In<sub>2</sub>CS (P3m1) ((0001) biaxial strain, ε<sub>∥</sub> = +2%, ε<sub>⊥</sub> = 0) was studied in MACE-MPA-0 (machine-learned potential), where its lowest q = 0 optical phonon frequency ν<sub>opt</sub> (minus sign if imaginary) equals 48.67 cm^-1.

Within LDA, MgCdS2 (P3m1) is found to have a G<sub>VRH</sub> of 17.70 GPa, a modulus of elasticity (Hill average) of 48.64 GPa, an elastic stiffness coefficient c<sub>11</sub> of 90.20 GPa, an elastic stiffness coefficient c<sub>12</sub> of 55.98 GPa and an elastic stiffness coefficient c<sub>13</sub> of 48.10 GPa.

Within r2SCAN, WMo<sub>7</sub>N<sub>8</sub> (Cm) (-3% isotropic strain within the (010) plane) is found to have a unit-cell edge length a of 9.742 Å, a b-axis length of 5.915 Å, a cell length c of 5.465 Å, a volumetric mass density of 10.20 g/cm³, an average nearest-neighbor distance ⟨d<sub>NN</sub>⟩ of 2.128 Å and a shortest center-to-vertex distance in the Mo coordination polyhedron of 2.114 Å.

Within SevenNet-l3i5+D3(BJ) (machine-learned potential), Sn<sub>4</sub>S<sub>7</sub>Se (Pm) (-1.5% [100] uniaxial strain) is found to have a strain energy of 1.554 meV per atom and a σ<sub>uniaxial</sub> (tensile > 0) of -1.430 GPa.

Within LDA, In<sub>2</sub>Ga<sub>3</sub>N<sub>5</sub> (C2) (uniaxial [010] strain of -3%, laterally clamped) is found to have a hole effective mass (harmonic mean over directions) of 0.221 mₑ.

3C-carborundum (F-43m) (uniaxial [001] strain of -1.5%, laterally clamped) was studied in vdW-DF-cx, where its lowest q = 0 optical phonon frequency ν<sub>opt</sub> (minus sign if imaginary) equals 810.3 cm^-1.

Within PBEsol, MoN (P63/mmc) (+1.5% shear strain between [11-20] and [1-100]) is found to have a calculated energy band gap of 0.00 eV. In the lab, unstrained MoN (hexagonal, ordered, P63mc) shows a band gap of 0 eV (a metal, no gap).

SnGeSSe (Pm) (-1.5% isotropic strain within the (001) plane) was studied in r2SCAN+rVV10, where its largest S–ligand distance in the first coordination shell equals 2.621 Å and its out-of-plane strain normal to (001) equals 0.768 %.

Zn4ZrGeSi2N8 (P1) was studied in PET-OMat-S (machine-learned potential), where its heat of formation equals -0.67 eV per atom.

SnGeP<sub>2</sub> (I-42d) was studied in PBE, where its mean atomic volume equals 23.9 A^3/atom.

B<sub>3</sub>AlP<sub>2</sub>As<sub>2</sub> (Cm) was studied in PBEsol, where its lowest q = 0 optical phonon frequency ν<sub>opt</sub> (minus sign if imaginary) equals 54.88 cm^-1.

Within rigid-ion Morse (force field), MgZn5O6 (R3) is found to have an elastic stiffness coefficient c<sub>44</sub> of 42.51 GPa.

Within LDA, Zr2SSeTe2 (P3m1, no. 156) (under +2.25% shear between [11-20] and [1-100]) is found to have an electronic DOS in a window of about ±0.2 eV centered on the Fermi energy of 0.222 states/eV per atom, a strain energy of 1.423 meV per atom and a σ<sub>shear</sub> of 0.807 GPa.

Within vdW-DF-C09, SrHfPt2 (Amm2) is found to have an electronic DOS in a window of about ±0.2 eV centered on the Fermi energy of 0.497 states/eV per atom and a Fermi velocity averaged over the Fermi surface of 4.562 10⁵ m/s.

Within LDA, InAlAsBi (P3m1) is found to have an electronic DOS in a window of about ±0.2 eV centered on the Fermi energy of 0.133 states/eV per atom, a G<sub>VRH</sub> of 20.86 GPa, a modulus of elasticity (Hill average) of 54.94 GPa, an elastic stiffness coefficient c<sub>11</sub> of 75.94 GPa, an elastic stiffness coefficient c<sub>12</sub> of 39.17 GPa and an elastic stiffness coefficient c<sub>13</sub> of 29.91 GPa.

WV<sub>3</sub>Se<sub>7</sub>Te (P3m1) was studied in r2SCAN+rVV10, where its calculated energy band gap equals 0.00 eV.

BaCuHfO<sub>4</sub> (I4mm) was studied in AM05, where its mean atomic volume equals 13.2 A^3/atom.

CaPbHf2O6 (Pmm2) was studied in PBEsol (remark: doubtful), where its hole effective mass (harmonic mean over directions) equals 2.164 mₑ.

MnRhNiSn (F-43m) (pressurized to 20 GPa) was studied in LDA, where its magnetic moment equals 0.98 Bohr magnetons per atom. Measurements on MnRhNiSn (L2_1 Heusler, Fm-3m) at ambient pressure find a saturation moment per atom of 1.01 μB.

Within MACE-MPA-0+D3(BJ) (machine-learned potential), MgLu<sub>2</sub>O<sub>4</sub> (I4/mmm) (pressurized to 3 GPa) is found to have a lowest q = 0 optical phonon frequency ν<sub>opt</sub> (minus sign if imaginary) of -112.3 cm^-1.

Within r2SCAN, GaAl<sub>2</sub>B<sub>3</sub>P<sub>6</sub> (P3m1) is found to have an electron band mass of 0.40 mₑ.

face-centered cubic platinum was studied in PBE, where its electronic DOS in a window of about ±0.2 eV centered on the Fermi energy equals 1.863 states/eV per atom and its Fermi velocity averaged over the Fermi surface equals 4.058 10⁵ m/s.

MgZnSi<sub>2</sub>O<sub>6</sub> (R3) (-3.6% [11-20] uniaxial strain) was studied in PBE (remark: doubtful), where its hole effective mass (harmonic mean over directions) equals 2.123 mₑ.

Within r2SCAN, Re<sub>2</sub>AgZn (P4/mmm) is found to have a volumetric mass density of 15.08 g/cm³, an average nearest-neighbor distance ⟨d<sub>NN</sub>⟩ of 2.611 Å, a unit-cell edge length a of 2.611 Å, a cell length c of 8.815 Å and a mean bond length between the Zn site and its 8 nearest neighbours of 2.702 Å.